{"formula": "monoclinic BaBi₂B₄O₁₀", "sg": "P2₁/c", "case": "O vacancy, 4e Wyckoff site, (x, y, z) = (0.44, 0.12, 0.41)", "xc": "DD-RSH-CAM", "remark": "further charges may be stable", "double donor level (+/2+) above Ev [eV]": 3.38, "double donor level (+/2+) below Ec [eV]": 2.50, "donor level (0/+) above Ev [eV]": 3.54, "donor level (0/+) below Ec [eV]": 2.34}
{"formula": "MnAl", "sg": "Pmma", "case": "(101) surface, ending in half a plane of Al over half a plane of Al and Mn", "xc": "DFT (r2SCAN)", "work function Φ [eV]": 4.40}
{"formula": "hexagonal BaZnGe", "sg": "P6₃/mmc", "case": "one germanium and one zinc atom with their lattice sites swapped, charge: 0", "xc": "DFT (r2SCAN)", "defect formation energy E_form of a closely spaced antisite pair [eV]": 0.80}
{"formula": "tetragonal Mn₃P", "sg": "I4̄", "xc": "DFT (r2SCAN)", "distance between the nearest manganese and phosphorus atoms [angstrom]": 2.38}
{"formula": "cubic CdZn₃S₄", "sg": "P4̄3m", "case": "N-for-S substitution", "xc": "r2SCAN with HSE06 band edges", "remark": "further charges may be stable", "unpaired-spin count for q = +2": 1, "unpaired-spin count for q = 0": 1, "unpaired-spin count for q = -1": 0.00}
{"formula": "Bi1.267As0.733Te3", "sg": "R-3m", "case": "random alloy", "xc": "r2SCAN+rVV10", "formation enthalpy [eV atom⁻¹]": -0.15}
{"formula": "orthorhombic Ta₂Pt₃S₈", "sg": "Pbam", "case": "(010) slab, S termination above Pt and S, from the bulk band edges", "xc": "hybrid DFT (HSE06)", "E_vac − E_CBM [eV]": 4.85}
{"formula": "rhombohedral TlBiS₂ (thallium bismuth disulfide)", "sg": "R3̄m", "case": "S antisite on the Bi site, under the most favorable growth conditions for the defect", "xc": "r2SCAN+rVV10 with HSE06 band edges", "formation energy for EF in the middle of the band gap [eV]": 1.15}
{"formula": "α-calcium pentafluoroaluminate", "sg": "C2/c", "case": "interstitial F", "xc": "r2SCAN with HSE06 band edges", "unpaired-spin count for q = +1": 0.00, "unpaired-spin count for q = 0": 1, "unpaired-spin count for q = -1": 0.00}
{"formula": "Y2MnO4(AsO4)", "sg": "I-4m2", "case": "(100) surface, ending in 2 O over Y2MnO4As, from the bulk band edges", "xc": "r2SCAN+U", "E_vac − E_CBM [eV]": 5.20}
{"formula": "ilmenite-type magnesium titanium trioxide", "case": "Ti vacancy, under the most favorable growth conditions for the defect", "xc": "r2SCAN with HSE06 band edges", "formation energy for EF in the middle of the band gap [eV]": 5.30}
{"formula": "orthorhombic Mo₂CoB₂", "sg": "Immm", "case": "(112) slab, B termination above Mo", "xc": "DFT (r2SCAN)", "work function Φ [eV]": 4.88}
{"formula": "BaSi6N8", "sg": "Imm2", "case": "(110) surface, ending in half a plane of Ba over N, from the bulk band edges", "xc": "DFT (r2SCAN)", "ionisation energy [eV]": 4.26}
{"formula": "orthorhombic Dy₃GaS₆", "sg": "Cmc2₁", "case": "(010) slab, 2 S termination above S, from the bulk band edges", "xc": "hybrid DFT (HSE06)", "remark": "4f levels left out", "ionisation energy [eV]": 7.57}
{"formula": "SrTeO3", "sg": "P21/c", "case": "(100) surface, ending in O over Te, from the bulk band edges", "xc": "hybrid DFT (HSE06)", "ionisation energy [eV]": 6.19}
{"formula": "orthorhombic SrAl₂Se₄", "sg": "Cccm", "case": "F-for-Se substitution, Wyckoff 8l, (x, y, z) = (0.24, 0.92, 0), allowed chemical potentials minimizing the defect's ΔHf", "xc": "r2SCAN+rVV10 with HSE06 band edges", "charge-state +1 formation energy (EF at the VB maximum) [eV]": -0.55, "charge-state 0 formation energy (EF at the VB maximum) [eV]": 2.08, "charge-state -1 formation energy (EF at the VB maximum) [eV]": 4.79}